First-principles data

Crystal	Theory	ρ [g/cc]	Number density n [atoms/nm³]	Average coordination number Z
non-crystalline Te0.582As0.18Se0.128Si0.11	a learned potential	4.891	29.17	2.51